Computed values

Calculations on a neutral aluminum monovacancy (VAl) (site 4 of 4) in Al3 As1 P2 in P-4m2 (48-atom cell, μi = μi(pure element)) with rSCAN (remark: doubtful: it includes the strain energy of another functional's geometry) yield a defect formation enthalpy ΔHf of 4.45 eV.
With DFT-LDA, we obtain for a neutral gallium-on-tin antisite defect (GaSn) in Cu1 Ga1 Se4 Sn1 in I-4 (35-atom cell, μi = μi(pure element)) (remark: doubtful: it includes the strain energy of another functional's geometry) a defect formation enthalpy ΔHf of -0.04 eV.
With SCAN, we obtain for a neutral selenium interstitial (Se_{i}) in K2 Pb1 Se4 Zr1 in P2/m (32-atom cell, μi = μi(pure element)) (remark: doubtful: it includes the strain energy of another functional's geometry) a defect formation enthalpy ΔHf of 1.18 eV.
Calculations on a neutral Ag-on-Cu antisite in Sr2AgCuAs2 in P-6m2 (24-atom cell, from the pure elements) with hybrid DFT (HSE06) (remark: doubtful: it includes the strain energy of another functional's geometry) yield a defect formation enthalpy ΔHf of 0.06 eV.
Calculations on a neutral oxygen interstitial defect (O_{i}) in Li1 S2 Y1 in I4_1/amd (32-atom cell, μi = μi(pure element)) with r²SCAN+rVV10 yield a defect formation enthalpy ΔHf of -1.05 eV.
With PET-OMAD-S (machine-learned potential), we obtain for a neutral yttrium interstitial (Y_{i}) in Ga5 Y1 Zn1 in P4/mmm (28-atom cell, μi = μi(pure element)) a defect formation enthalpy ΔHf of -2.95 eV.
Calculations on a neutral germanium-on-indium antisite defect (GeIn) (site 2 of 2) in Ge1 In2 Sn1 Te4 in P2/m (32-atom cell, μi = μi(pure element)) with BLYP (remark: doubtful: it includes the strain energy of another functional's geometry) yield a defect formation enthalpy ΔHf of 0.29 eV.
With r²SCAN+D4, we obtain for a neutral gallium monovacancy (VGa) (site 1 of 3) in Au3 Bi1 Ga4 Sr2 in P-4m2 (30-atom cell, μi = μi(pure element)) a defect formation enthalpy ΔHf of 1.38 eV.
Calculations on a neutral oxygen monovacancy (VO) (site 3 of 3) in C1 La6 O5 in C2/m (36-atom cell, μi = μi(pure element)) with DFT (r2SCAN) yield a defect formation enthalpy ΔHf of 6.84 eV.
Calculations on a neutral Se interstitial in ScSbSe2Te in P1 (40-atom cell, from the pure elements) with PET-MAD-S 1.6+D3(BJ) (machine-learned potential) yield a defect formation enthalpy ΔHf of 1.07 eV.
Calculations on a neutral selenium monovacancy (VSe) in S2 Sb2 Se1 in C2/m (30-atom cell, μi = μi(pure element)) with HSE06+D3(BJ) (remark: doubtful: it includes the strain energy of another functional's geometry) yield a defect formation enthalpy ΔHf of 1.86 eV.
With hybrid DFT (HSE06), we obtain for a neutral platinum monovacancy (VPt) in Ca2 Ge2 Pt1 in C2/m (30-atom cell, μi = μi(pure element)) (remark: doubtful: it includes the strain energy of another functional's geometry) a defect formation enthalpy ΔHf of 2.72 eV.
Calculations on a neutral Ta vacancy (site 1 of 2) in NaBa2Ta3O9 in P-3m1 (30-atom cell, from the pure elements) with rev-vdW-DF2 (remark: doubtful: it includes the strain energy of another functional's geometry) yield a defect formation enthalpy ΔHf of 5.65 eV.
With DFT (r2SCAN), we obtain for a neutral lead monovacancy (VPb) (site 4 of 7) in Pb7 S5 Se1 Te1 in Cm (42-atom cell, μi = μi(pure element)) a defect formation enthalpy ΔHf of 2.42 eV.
Calculations on a neutral cobalt-on-manganese antisite defect (CoMn) (next to 4 Co and 4 Ni) in Co3 Mn4 Ni1 in P4/mmm (32-atom cell, μi = μi(pure element)) with DFT (PBEsol) yield a defect formation enthalpy ΔHf of 0.40 eV.
With r²SCAN-L, we obtain for a neutral palladium-on-zinc antisite defect (PdZn) in Pd6 Zn1 Zr1 in P4/mmm (32-atom cell, μi = μi(pure element)) (remark: doubtful: it includes the strain energy of another functional's geometry) a defect formation enthalpy ΔHf of 1.22 eV.